Task: estimate the r2SCAN0 result for an As_O center (next to 1 Te) in γ-tellurium dioxide (1 in 16).
Answer: computed largest spacing between adjacent energy levels near the Fermi level 2.493 eV, computed energy gap between occupied and unoccupied states 2.493 eV, net spin magnetization integrated over the cell 1 μ_B and maximum atom-resolved spin moment 0.424 μ_B
Measurements on undoped TeO2 (amorphous) find an optical gap of 3.44 eV.

Task: estimate the DD-RSH-CAM result for Al substituting for B (site 1 of 2) in ZnB4O7 (Cmcm) (1 in 16).
Answer: computed largest spacing between adjacent energy levels near the Fermi level 9.598 eV and computed energy gap between occupied and unoccupied states 9.598 eV

Task: estimate the HSE06 result for a neutral V_As center in K2LiAs (Cmcm) (32-atom cell).
Answer: computed largest spacing between adjacent energy levels near the Fermi level 0.818 eV and computed energy gap between occupied and unoccupied states 0.000 eV

Q: What does vdW-DF3-opt2 give for AgNCO (P21/m)?
A: The computed largest spacing between adjacent energy levels near the Fermi level is 1.917 eV and the computed energy gap between occupied and unoccupied states is 1.917 eV.

Task: estimate the HSEsol result for Mg6VZnO8 (P4/mmm) (remark: doubtful).
Answer: computed largest spacing between adjacent energy levels near the Fermi level 1.705 eV

Q: What does HSE06 give for a Ga_Zn center (site 3 of 3) in Mg2HgZn3S6 (Cm) (1 in 9)?
A: The computed largest spacing between adjacent energy levels near the Fermi level is 2.539 eV and the computed energy gap between occupied and unoccupied states is 0.000 eV.

Q: What does DD-PBE0 give for a neutral Te vacancy (site 6 of 6) in Cd3HgZn2Te6 (P1) (36-atom cell)?
A: The computed largest spacing between adjacent energy levels near the Fermi level is 1.408 eV and the computed energy gap between occupied and unoccupied states is 1.408 eV.

Task: estimate the HSE06 result for ordered Mg0.5Cd0.5S0.5Se0.5 (Pmc21).
Answer: computed largest spacing between adjacent energy levels near the Fermi level 2.839 eV and computed energy gap between occupied and unoccupied states 2.839 eV